{"formula": "a-Al2O3 with Pt(111) top and bottom electrodes", "case": "model's 2 Al atoms bonded to three O and one Pt in the amorphous Al2O3 in a stack", "xc": "PBEsol on r²SCAN geometries", "remark": "atoms' shifts narrowly missed their lab check; one small model of the interface; the shift's zero is unsure by a few tenths of an eV; the frozen core made Al's shifts 12% off in test molecules", "mean initial-state Al 2p binding-energy shift (relative to the mean line 3 to 5.5 Å from the metal in the amorphous Al2O3) [eV]": -0.10, "lowest initial-state Al 2p binding-energy shift (relative to the mean line 3 to 5.5 Å from the metal in the amorphous Al2O3) [eV]": -0.32, "highest initial-state Al 2p binding-energy shift (relative to the mean line 3 to 5.5 Å from the metal in the amorphous Al2O3) [eV]": 0.13}